Calculated properties

crystal; case; method; remark; result
amorphous InGaZnO4 (cooled at 270 K/ps); "In atom (bonded to 4 O; 3.04 Å from the defect) at interstitial H (charge +1; as a hydroxyl; nearest metals Ga at 2.6 Å, Zn at 2.7 Å, In at 2.7 Å, In at 3.0 Å and In at 3.0 Å)"; r2SCAN meta-GGA; "such values missed their lab check, which had only other elements; a learned potential made the glass; includes a lasting rearrangement of the glass; the sign means little, as η is near 1"; "¹¹⁵In nuclear quadrupole coupling constant (C_Q) 129 MHz; quadrupole asymmetry parameter η 0.96"
amorphous multicomponent oxide with In, Ga and Zn cations in a mole ratio of 4:2:3; "In atom (bonded to 4 O; 3.34 Å from the defect) at an O vacancy (charge +2; the missing O was bonded to 2 In and 2 Zn; nearest metals Zn at 2.3 Å, In at 2.5 Å, Zn at 2.6 Å, In at 3.1 Å and In at 3.3 Å)"; LAK on r²SCAN geometries; "such values missed their lab check, which had only other elements; a learned potential made the glass"; ¹¹⁵In nuclear quadrupole coupling constant (C_Q) -333 MHz
amorphous multicomponent oxide with In, Ga and Zn cations in a mole ratio of 3:1:1; "In atom (bonded to 6 O; 3.50 Å from the defect) at an O vacancy (charge 0; the missing O was bonded to 3 In and 1 Ga; nearest metals Ga at 1.6 Å, In at 1.8 Å, In at 2.4 Å, In at 2.7 Å and In at 3.4 Å)"; r2SCAN meta-GGA; "such values missed their lab check, which had only other elements; a learned potential made the glass"; "¹¹⁵In nuclear quadrupole coupling constant (C_Q) -249 MHz; quadrupole asymmetry parameter η 0.23"
amorphous form of In₂O₃; In atom (bonded to 5 O at 2.08 to 2.22 Å), defect-free, quenched sample 4; LAK on r²SCAN geometries; "such values missed their lab check, which had only other elements; a learned potential made the glass"; ¹¹⁵In nuclear quadrupole coupling constant (C_Q) 184 MHz
amorphous multicomponent oxide with In, Ga and Zn cations in a mole ratio of 4:1:1; "In atom (bonded to 6 O; 3.99 Å from the defect) at an O vacancy holding one H (charge +1; as H on metal; the missing O was bonded to 2 In and 1 Ga; nearest metals In at 2.0 Å, In at 2.2 Å, Ga at 2.9 Å, In at 3.3 Å and In at 3.9 Å)"; r2SCAN meta-GGA; "such values missed their lab check, which had only other elements; a learned potential made the glass; includes a lasting rearrangement of the glass"; "¹¹⁵In nuclear quadrupole coupling constant (C_Q) 121 MHz; quadrupole asymmetry parameter η 0.81"
amorphous multicomponent oxide with In, Ga and Zn cations in a mole ratio of 10:1:1; In atom (bonded to 5 O at 2.05 to 2.33 Å), defect-free, quenched sample 2; r²SCAN with semicore states; "such values missed their lab check, which had only other elements; a learned potential made the glass"; ¹¹⁵In nuclear quadrupole coupling constant (C_Q) -179 MHz
amorphous indium gallium oxide with an atomic In:Ga ratio of 1:2; "In atom (with a share of the trapped electrons; neighbours O at 2.01, 2.10 and 2.22 Å; nearest metal Ga at 2.49 Å; 2.19 Å from the defect) at an O vacancy (charge 0; the missing O was bonded to 1 In and 2 Ga; nearest metals Ga at 1.6 Å, Ga at 1.8 Å, In at 2.2 Å, Ga at 3.2 Å and Ga at 3.5 Å)"; LAK on r²SCAN geometries; "such values missed their lab check, which had only other elements; a learned potential made the glass"; "¹¹⁵In nuclear quadrupole coupling constant (C_Q) -493 MHz; quadrupole asymmetry parameter η 0.30"
amorphous indium zinc oxide with an atomic In:Zn ratio of 1:1; "In atom (bonded to 5 O; 3.91 Å from the defect) at an O vacancy (charge 0; the missing O was bonded to 4 In; nearest metals In at 1.9 Å, In at 2.1 Å, In at 2.2 Å, In at 2.4 Å and Zn at 3.5 Å)"; LAK on r²SCAN geometries; "such values missed their lab check, which had only other elements; a learned potential made the glass; it may ionize in a larger cell"; ¹¹⁵In nuclear quadrupole coupling constant (C_Q) 201 MHz